Computed values

r²SCAN run on MgCdI2 [No. 194] finished: CBM effective mass = 0.36 m_e
BLYP run on NaO [No. 71] finished: CBM effective mass = 0.81 m_e
GGA-PBEsol run on Al5As2Sb3 [No. 119] finished: CBM effective mass = 0.13 m_e
r²SCAN run on Mg3Se2Te [Imm2] finished: CBM effective mass = 0.21 m_e
rVV10 run on MgLa2ZrO6 [No. 12] (remark: doubtful) finished: CBM effective mass = 2.37 m_e
GGA-PBEsol run on K4AgCl5 [No. 166] finished: CBM effective mass = 0.60 m_e
r²SCAN run on Al6PAs3Sb2 [No. 115] (remark: doubtful) finished: CBM effective mass = 0.24 m_e
r²SCAN run on Ga4SnSb2Se [No. 121] (remark: doubtful: the gap is so narrow that the bands may be inverted) finished: CBM effective mass = 0.02 m_e
GGA-PBEsol run on BeHgS2 [No. 26] finished: CBM effective mass = 0.18 m_e
r²SCAN run on MgCd5S4TeSe [No. 8] finished: CBM effective mass = 0.16 m_e
r²SCAN run on SnHfSiGeO7 [No. 1] finished: CBM effective mass = 1.30 m_e
r2SCAN+D3(BJ)-ATM run on Bi3SbO2Te4 [No. 8] finished: CBM effective mass = 0.21 m_e